Simulation summary

formula, case, functional, remark, harmonic frequency [cm^-1]
α-cristobalite SiO2(101) with a single-silanol density of 4.9 nm⁻², "band of the bend of OH bonded to Si (the lower in wavenumber of 2 such; one mode per cell) at the reacting site after the step Mg-O-H* + Hf(NMe2)4 → Mg-O-Hf(NMe2)3* + HNMe2 (earlier: MgCp2 binds at O-H and loses Cp as CpH, then H2O replaces the grafted group's Cp with OH, releasing CpH), cell covering 1.6 square nanometres", rev-vdW-DF2, such values missed their lab check in r2SCAN+rVV10; the product may have lower forms, 1004